Calculated properties

B2GP-PLYP-D3(BJ)//ωB97X-D3(BJ) predicts that the gas-phase dissociative ionization e⁻ + Zr(NMe2)(OH)2 → Zr(NMe2)(OH)⁺ + OH + 2 e⁻ (remark: not checked against measurements) has a thermochemical reaction threshold ΔE(0 K) of 11.35 eV.
r²SCAN on HSE06 geometries predicts that an interstitial carbon atom in aluminum nitride (AlN) (charge +1, spin 1/2, about Cs symmetry, nucleus: N with 1 C at 1.24 Å and 2 Al at 1.91 Å, with the most spin) has a ¹⁴N quadrupole coupling constant e²qQ/h of 2.29 MHz and a Voronoi atomic spin population ρ of 0.463 electrons.
LAK on r²SCAN geometries predicts that a Ga atom (bonded to 4 O; 3.99 Å from the defect) at interstitial H (charge +1; as a hydroxyl; nearest metals Ga at 2.4 Å, Ga at 2.4 Å, Ga at 2.9 Å, Ga at 3.1 Å and Ga at 3.7 Å) in amorphous gallium-zinc oxide (1:1 Ga:Zn) (remark: such values missed their lab check; a learned potential made the glass) has a C_Q (e²qQ/h) of ⁷¹Ga of 14.5 MHz.
DD-PBE0 on r²SCAN+rVV10 geometries gives perovskite SrTiO3 with 2 Sc for Ti and 1 O vacancy in 4 formula units (lowest arrangement found, stress-free, space group Cm) (remark: not checked against measurements) a theoretical band gap of 5.02 eV.
HSE06-D3(BJ)//r²SCAN+rVV10 gives the reaction PH2C(CH3)3(g) → PHC(CH3)3* + H* (dissociative adsorption; PHC(CH3)3 goes to the In atom and H to the P atom) at two top atoms that surface each other across a trough (bare In and bare P) on adsorbate-free InP(110) (1.47 nm² cell) (remark: not checked against measurements) a pre-reaction adsorption energy (negative = energetically favorable) of -1.34 eV and an E_rxn of the product vs. separated reactants of -0.78 eV.
ωB97X-D3(BJ) predicts that gaseous CF3OCF3⁻ (doublet, in loosely held pieces, anion of: bis(trifluoromethyl) ether) has a ZPE of 0.768 eV.
RPBE on r²SCAN geometries predicts that Al substituted at the Zr position in non-crystalline Ni50Zr50 (mean over sites) (remark: not checked against measurements; a learned potential made the glass; only 2 sites gave a value) has an energy of substitution with Al and Zr chemical potentials taken from the bulk elements of -0.61 eV.
ωB97M-V//ωB97X-D3(BJ) gives gaseous SeO (name: selenium monoxide) a spin multiplicity of the ground state of 3.
r²SCAN-D4/SMD//B3LYP-D4 gives the aqueous cleavage of the Sn-O bond of Sn(CH3)(OH)2-OSn(OH)2CH3 (a cluster model of a tin-oxo resist) by HF2⁻ (3 further explicit waters, etchant at 1 mol/L, an alternative to the lowest path found, a path on which the metal first binds the new group) (remark: this method missed its lab check; the metal has fewer neighbors than in many solids, so may react far more easily than its film; the metal may hold too few waters; ωB97M-V's barriers on metals are below measured ones; forms with a further bridge, which can be much lower, were left out) an effective activation Gibbs energy at 25 °C (maximum rise above the lowest preceding minimum, reactants included) of 32.7 kJ/mol.
DD-RSH-CAM gives an interstitial magnesium atom in zinc telluride (ZnTe) a shortest Mg–Zn separation, defect charge +2 of 2.84 Å.
r²SCAN with spin–orbit coupling + Boltzmann transport with a constant relaxation time predicts that Ca2SnGe2 (P4/mbm) (r2SCAN structure) (remark: the same calculation in r2SCAN missed its lab check on Hall coefficients for a constant mean free path) has a weak-field ordinary Hall coefficient at 295 K with the magnetic field along the a axis of -0.734 ×10⁻¹⁰ m³/C, an ordinary part of the weak-field Hall coefficient at 295 K for H//c (R_H < 0 if electron-like) of 4.63 ×10⁻¹⁰ m³/C and an ordinary Hall effect (OHE) coefficient averaged over orientations at 295 K (weak field, negative for electrons) of 1.05 ×10⁻¹⁰ m³/C.
r²SCAN ΔSCF on r²SCAN+rVV10 geometries gives a C atom (in a molecule with no bond to the surface; bonded to H, C and S; one of 2 alike) of intact adsorbed thiophene on a-Al2O3 with OH coverage of 7.2 nm⁻² (coverage 0.90 per nm²) (remark: not checked against measurements; one small patch, and a learned potential made the glass; the surface is metastable, as it has a lower form; a bond of the surface opens) a core-level C 1s binding-energy shift (relative to C bonded to H, C and S in gaseous thiophene) of -0.84 eV, an initial-state part of the C 1s shift (relative to C bonded to H, C and S in gaseous thiophene) of 0.05 eV and a final-state (screening) part of the C 1s shift (relative to C bonded to H, C and S in gaseous thiophene) of -0.89 eV.
ωB97M-V//ωB97X-D3(BJ) predicts that the gas-phase dissociation Ir(thd)(CO)⁻ → Ir(CO)⁻ + thd (thd: 2,2,6,6-tetramethyl-3,5-heptanedionato) (remark: not checked against measurements) has an energy change on dissociation at 0 K of 4.37 eV.
HSE06 on r²SCAN geometries predicts that an O atom (bonded to 2 In and 2 Ga; to 1 In, 2 Ga and 1 Zn without the defect; 2.46 Å from the defect) at interstitial H (charge -1; as H on metal; nearest metals Zn at 1.7 Å, Ga at 1.8 Å, Ga at 3.0 Å, Zn at 3.3 Å and Ga at 3.3 Å) in a-InGaZnO4 (cooling rate 3 K/ps) (remark: such values missed their lab check; a learned potential made the glass; usually not the lowest form at this charge; includes a lasting rearrangement of the glass; the sign means little, as η is near 1) has a ¹⁷O quadrupole coupling constant (C_Q) of 3.77 MHz.
DFT-r2SCAN gives Be on Ga's site next to interstitial H in wurtzite GaN (P63mc) (charge 0, C3v symmetry, local vibrational mode: the 4th highest of 5, in a phonon gap) (remark: its lab check passed, but had no case like this) a harmonic vibrational wavenumber of 456 cm^-1, an ω_harm (defect H → D) of 451 cm^-1 and a harmonic wavenumber after ¹⁴N → ¹⁵N isotope substitution at an N site 1.01 Å from the defect H atom of 451 cm^-1.
optB88-vdW//rev-vdW-DF2 predicts that dissociation of adsorbed SiF2N(CH3)2 into adsorbed SiFN(CH3)2 and an adsorbed F atom on Ni-terminated δ-Ni2Si(100) (axes b < a < c) (remark: the same calculation in rev-vdW-DF2 missed its lab check) has a forward barrier E_a,fwd, referenced to the adsorbed reactant of 1.05 eV.
optB88-vdW//rev-vdW-DF2 predicts that CH3CNCH3(ads) on RuAl(100) with Al termination (remark: the same calculation in rev-vdW-DF2 missed its lab check) has a formation energy referenced to gas-phase CH4, NH3 and H2 of 2.06 eV.
rev-vdW-DF2 gives the band of the Ge-H stretch of GeH bonded to two Si (one mode per cell) at the reacting site after the step H* + H* → H2(g) (with both atoms from the first of two neighbouring top atoms that aren't dimerised (SiH-H and GeH-H); each site atom also has an outer H) on H:Si(001)-2×1 (2.4 nm² cell) (remark: the product may have lower forms) an ω_harm of 1973 cm^-1.
r²SCAN-D4//ωB97X-D3(BJ) gives the gas-phase dissociative ionization e⁻ + HfCl4(OMe2) → HfCl3(OMe2) + Cl⁺ + 2 e⁻ (remark: not checked against measurements) a thermochemical reaction threshold ΔE(0 K) of 18.14 eV.
r²SCAN+rVV10 predicts that wurtzite-structure GaN with 50% of its cation sites occupied by Y (stress-free, one quasi-random Ga24Y24N48 cell) (remark: not checked against measurements) has a unit-cell dimension a of 3.569 Å and a unit-cell parameter c of 5.198 Å.
DFT-PBEsol predicts that the Ni-rich (1 0 0) antiphase boundary with displacement vector 1/2[1 -1 1] in CsCl-type NiAl (remark: not checked against measurements) has a γ_APB, Δμ_Al = 0 relative to elemental Al of 2.543 J/m^2.
optB88-vdW//rev-vdW-DF2 predicts that Ti(C2H5)F3(ads) on Al3Ti(110) with Al termination (remark: the same calculation in rev-vdW-DF2 missed its lab check) has a formation energy taking Ti(s), CH4(g), HF(g) and H2(g) as the reference states of -5.46 eV.
r²SCAN+rVV10 predicts that layered hexagonal (held flat) GaN with Lu on 16.7% of the cation sites (clamped to the wurtzite phase's (0001) plane at 0% biaxial strain, one quasi-random Ga40Lu8N48 cell) has a cell volume per cation of 23.30 Å³, a ratio of the c to the a lattice parameter of 1.546 and a mean in-plane stress (tensile positive) of -17.7 GPa.
DFT (LDA) gives wurtzite-structure AlN with 16.7% of its cation sites occupied by La ((0001) film at +3% biaxial strain, one quasi-random Al40La8N48 cell) (remark: not checked against measurements) a stiffened longitudinal acoustic velocity along c of 8.22 km/s.